First-principles data

We ran hybrid DFT (HSE06) on Al2MgN4Si (space group I-42m, #121) (temperature: 300) and found that its lattice part of the thermal conductivity parallel to c at 300 K (Boltzmann transport theory, HSE06 hybrid DFT) is 116.33 W/(m K). When BaCoO8S2 (space group R-3, #148) is calculated with r2SCAN+U (remark: the magnetic order is undecided), the magnetization M is 0.2 μ_B/atom. When BNV3 (space group Pnma, #62) is calculated with DFT (r2SCAN), the mean atomic volume is 10 Å³/atom. We ran r2SCAN+rVV10 on a (11-3)-oriented surface of GePbSn2Te4 (space group Cm, #8) and found that its surface formation energy is 0.3 J/m². When Br3Cl3Na2Sn2 (space group R3, #146) is calculated with DFT (r2SCAN), the electronic contribution to the dielectric constant is 3.63. When γ-In2Se3 (temperature: 300) is calculated with DFT (PBEsol), the κL along the c axis at 300 K from the phonon BTE with PBEsol is 1.04 W/(m K). Experiment gives In2Se3 (α1, hexagonal) a thermal conductivity of 1.05 W/(m K) (300 K, lattice part). When Al2Ta3 (space group Cmmm, #65) (compare: mixture) is calculated with DFT (PBEsol), the volume calculated with the PBEsol functional is 16.67 Å³/atom and the PBEsol formation enthalpy ΔHf at 0 K is -0.224 eV/atom. We ran DFT (r2SCAN) on B2Ca2O5 (space group P21/c, #14) and found that its density ρ is 2.75 g/cm^3, its decomposition energy ΔEd (compound minus competing phases) is 6 meV/atom and its cohesive energy is 6.48 eV/atom. Experimentally, B2Ca2O5 (P21/c) has a density of 2.85 g/cm³. We ran DFT (r2SCAN) on BaPd5Sb4 (space group I-4, #82) and found that its bulk modulus B is 70 GPa. When IrLi2Sb (space group F-43m, #216) is calculated with r2SCAN+rVV10, the transparency bandwidth above the lowest plasmon energy is 0.00 eV, the photon-energy span of the hyperbolic band is 0.00 eV, the chroma is 12, the CIELAB L* is 74, the a* value is 1 and the CIE 1976 colour parameter b* is -12. When Hf3Se5Te (space group P31m, #157) is calculated with r2SCAN+rVV10, the bulk modulus B is 32 GPa. We ran DFT (r2SCAN) on Al2B2O7Sr (space group P312, #149) and found that its magnetization M is 0.0 μ_B/atom.